Q: What does PBEsol give for GaNaO4Zn2 (I-42m, no. 121)?
A: The cell volume per atom is 12 A^3/atom.

Task: estimate the mBEEF result for Vac_Ti^{0} in Si4TiV (C2/m, no. 12) (36-atom cell).
Answer: density of states within about 0.4 eV of the Fermi energy 0.351 states/eV per atom

Task: estimate the r2SCAN result for O_F in F2Hg3S2 (I2_13, no. 199) (25% O).
Answer: cell parameter a 8.177 angstrom and atomic volume change ΔΩ/Ω0 -0.340 %

Q: What does r2SCAN give for the (110) surface of VPtGa (I4mm) (5.9 Å film)?
A: The density of states within about 0.2 eV of the Fermi energy is 0.662 states/eV per atom.